Simulation summary

Ta(NMe2)5 adsorbed on Ru(0001), with a full layer of H in fcc hollows, molecularly adsorbed at 0.99 per nm² by r2SCAN+rVV10 (remark: at best metastable, as a reacted form is lower in r2SCAN+rVV10) → shortest nonbonded distance from H of the adsorbed species to Ru of the substrate surface 2.88 Å, largest-magnitude change in Ta-N bond length on adsorption (signed) 0.016 Å